HfSc2CO2 in P63/mmc, no. 194
functional: r2SCAN
elastic shear modulus: 138 GPa
Young's modulus: 334 GPa

ZnBa2P2 in Ibam, no. 72
functional: r2SCAN
elastic shear modulus: 23 GPa
Young's modulus: 58 GPa

Pt4Ba in R-3m, no. 166
functional: r2SCAN
elastic shear modulus: 60 GPa
Young's modulus: 158 GPa

Sc29S35 in R-3, no. 148
functional: r2SCAN
elastic shear modulus: 39 GPa
Young's modulus: 96 GPa

Mn13As12O38H14 in P-1, no. 2
functional: r2SCAN+U+rVV10
elastic shear modulus: 12 GPa
Young's modulus: 31 GPa

TmNa3Si2O7 in P63, no. 173
functional: r2SCAN
elastic shear modulus: 48 GPa
Young's modulus: 120 GPa

MnNiO3 in C2/m, no. 12
functional: r2SCAN+U
elastic shear modulus: 76 GPa
Young's modulus: 190 GPa

BeCd2Te3 in Cc, no. 9
functional: r2SCAN+rVV10
elastic shear modulus: 20 GPa
Young's modulus: 52 GPa

MoSeS (molybdenum sulfide selenide) in P-3m1, no. 164
functional: r2SCAN+rVV10
elastic shear modulus: 29 GPa
Young's modulus: 74 GPa

HfAu2MgO4 in P2/c, no. 13
functional: r2SCAN
elastic shear modulus: 42 GPa
Young's modulus: 115 GPa

AuNb2C in P-3m1, no. 164
functional: r2SCAN
elastic shear modulus: 64 GPa
Young's modulus: 172 GPa

In4K5I9 in I4/mmm, no. 139
functional: r2SCAN+rVV10
elastic shear modulus: 7 GPa
Young's modulus: 17 GPa